Computed values

1. MgZnO₂ (Pmc2₁) with 6.25% Ta substitution for Mg (1.3×10²¹ cm⁻³), ordered alloy, periodic array of neutral dopants, at the undoped r2SCAN lattice, site symmetry 1: DFT (r2SCAN) (remark: not checked against measurements; another form is close in energy, and other methods may prefer it) average first-shell distance around tantalum 1.942 Å, distance from Ta to its closest neighboring atom 1.879 Å, maximum Ta–ligand bond length 2.010 Å, off-centre displacement of tantalum 0.19 Å, average bond length of the replaced host atom before doping 1.964 Å, mean Δa/a_0 (free cell) 0.544 %